1. tetragonal Be2SSe (P-4m2, tetragonal), arsenic incorporated on the sulfur sublattice (AsS), 25% As: PBEsol (remark: doubtful) total spin moment ms of the cell 0.233 Bohr magnetons, maximum atom-resolved spin moment 0.051 Bohr magnetons
2. CuSnZnMnSe4 (C2): OFR2 calculated energy gap 0.00 eV